Computed values

hexagonal tricobalt nitride, As-on-N substitution (As_N), As doping level: 25%
functional: rMS-RPBEl
density of states within about 0.4 eV of the Fermi level: 0.884 states/eV per atom
spin polarisation near the Fermi level: -44.65 %
net spin moment of the cell: 13.53 μB
largest spin moment on one atom: 1.696 μB

TaReSi (space group P31m), neutral Re-on-Si antisite defect (Re_Si) (6-fold site), 27-atom simulation cell
functional: HSE06
density of states within about 0.4 eV of the Fermi level: 0.413 states/eV per atom

Mg3Pt3Al2 (space group P63/mcm), In substituting for Al, 1 in 8
functional: r2SCAN
density of states within about 0.4 eV of the Fermi level: 0.341 states/eV per atom

Mg4Sc5Au (space group P4/mmm), Ag substituting for Mg (8-fold site), 1 in 16
functional: MS0
density of states within about 0.4 eV of the Fermi level: 0.822 states/eV per atom

CsCl-type LaIn (space group Pm-3m), neutral La vacancy (V_La), 32-atom simulation cell
functional: rev-vdW-DF2
density of states within about 0.4 eV of the Fermi level: 0.823 states/eV per atom

TaMo3S4Se4, 2D form
functional: GFN1-xTB (tight binding)
density of states within about 0.4 eV of the Fermi level: 0.587 states/eV per atom

Cr23C6 (space group Fm-3m), S-on-C substitution (S_C), substitution level 1/6
functional: HISS
density of states within about 0.4 eV of the Fermi level: 0.448 states/eV per atom

RuNi3Si4 (space group R3)
functional: AM05
density of states within about 0.4 eV of the Fermi level: 0.304 states/eV per atom

dizirconium silicide (space group I4/mcm), Pd-on-Si substitution (Pd_Si), substitution level 1/8
functional: HSE06
density of states within about 0.4 eV of the Fermi level: 0.507 states/eV per atom

BaPtPdIn2 (space group P4/nmm)
functional: HSE06
density of states within about 0.4 eV of the Fermi level: 0.459 states/eV per atom

Sc5Pd4Si6 (space group C2/m), neutral Si vacancy (V_Si) (next to 2 Pd, 6 Sc and 1 Si), 30-atom simulation cell
functional: OFR2
density of states within about 0.4 eV of the Fermi level: 0.455 states/eV per atom

Hf5Co4Pd (space group P4/mmm), neutral Pd-on-Hf antisite defect (Pd_Hf) (site 1 of 3), 40-atom simulation cell
functional: PBEsol
density of states within about 0.4 eV of the Fermi level: 0.909 states/eV per atom
spin polarisation near the Fermi level: -1.13 %
largest spin moment on one atom: 0.375 μB

IrCuO4 (space group I4_1md)
functional: HSE06
density of states within about 0.4 eV of the Fermi level: 0.247 states/eV per atom

Sr2Rh5Zn5 (space group Pmmm)
functional: HSE12
density of states within about 0.4 eV of the Fermi level: 0.312 states/eV per atom

Ba2Pt6GaAs (space group R-3m), neutral Pt vacancy (V_Pt), 30-atom simulation cell
functional: r2SCAN
density of states within about 0.4 eV of the Fermi level: 0.331 states/eV per atom

hafnium disilicide (space group P2_1/m)
functional: rSCAN
density of states within about 0.4 eV of the Fermi level: 0.271 states/eV per atom

ScPd14Ag (space group P4/mmm)
functional: LDA
density of states within about 0.4 eV of the Fermi level: 1.246 states/eV per atom

Ba3Sr3AgZn2 (space group P31m)
functional: AM05
density of states within about 0.4 eV of the Fermi level: 1.091 states/eV per atom

Cr4InGeC2 (space group P-6m2)
functional: LDA
density of states within about 0.4 eV of the Fermi level: 1.008 states/eV per atom

TiMo3Se8 (space group Pmm2)
functional: LDA
density of states within about 0.4 eV of the Fermi level: 0.383 states/eV per atom

Zr3Nb2MoN6 (space group P3m1), Ta-on-Nb substitution (Ta_Nb) (site 2 of 2), substitution level 1/8
functional: HSE06
density of states within about 0.4 eV of the Fermi level: 0.312 states/eV per atom

Pd2Cd5In (space group P3m1)
functional: N12
density of states within about 0.4 eV of the Fermi level: 0.318 states/eV per atom

Ti2Ru (space group P4/mmm)
functional: vdW-DF3-opt1
density of states within about 0.4 eV of the Fermi level: 0.847 states/eV per atom

YAgAl (space group P31m), neutral Al self-interstitial (Al_i), 54-atom simulation cell
functional: HSE12s
density of states within about 0.4 eV of the Fermi level: 0.448 states/eV per atom